When Co substituting for Mo at the (114)[1-10] symmetric tilt grain boundary in C11b MoSi2 (substituting for Mo 0.5 Å from the boundary plane, one solute atom per 0.81 nm²) is calculated with r²SCAN (remark: not checked against measurements), the impurity segregation energy with respect to a substitutional lattice site in bulk MoSi2 (negative if bound) is -0.75 eV. We ran r²SCAN on Cu substituted for Si at the coincidence heterointerface between (110)-oriented tetragonal MoSi2 and (0001)-oriented β-Si3N4 (substitutional on Si (0.6 Å from the interface plane, one solute per 0.53 nm²), 3:1 commensurate cells, misorientation 29.9°, Si3N4 strains 3.1% and 2.8%) (remark: not checked against measurements; an idealized interface, with no sites tried inside the Si3N4) and found that its impurity segregation energy with respect to a substitutional lattice site in bulk MoSi2 (negative if bound) is 0.76 eV. We ran r²SCAN on substitutional Cl on an Mo site at the coincidence interface between tetragonal MoSi2(110) and Ru(0001) (on the Mo site 1.3 Å from the interface, 1 solute atom per 1.24 nm², 7:19 surface cell match, 4.2° rotation, Ru strained by 1.6% and 1.3%) (remark: not checked against measurements; an idealized interface, with no sites tried inside the Ru) and found that its impurity segregation energy with respect to a substitutional lattice site in bulk MoSi2 (negative if bound) is -3.14 eV.